Calculated properties

Ag4MgO6 (R-3m) by DFT (r2SCAN) => unsigned quadrupole coupling constant (QCC) of O 7.51 MHz, highest pure quadrupole resonance frequency of oxygen 2.13 MHz
monoclinic Ca3Y2UAs6 (C2/m, No. 12) by r2SCAN+rVV10 => energy above hull (E_hull) 29 meV/atom, cohesive energy E_c 4.76 eV/atom, theoretical density 5.43 g/cm3, SOC-corrected formation energy -1.473 eV/atom
orthorhombic Ag2BAsS4 (Pmn2_1, No. 31) by DFT (r2SCAN) => electric field gradient (EFG) V_zz at silver nuclei 6.53 ×10²¹ V/m², EFG asymmetry parameter η at the Ag site 0.27, electric field gradient (EFG) V_zz at boron nuclei 0.68 ×10²¹ V/m², EFG asymmetry parameter η at the B site 0.62, unsigned quadrupole coupling constant (QCC) of B 0.671 MHz, highest pure quadrupole resonance frequency of boron 0.356 MHz
orthorhombic MgPtGe2 (Cmcm, No. 63) by DFT (r2SCAN) => reflectance (λ = 450 nm) 58 %, reflectance (λ = 550 nm) 53 %, reflectance (λ = 633 nm) 55 %, reflectance (λ = 650 nm) 56 %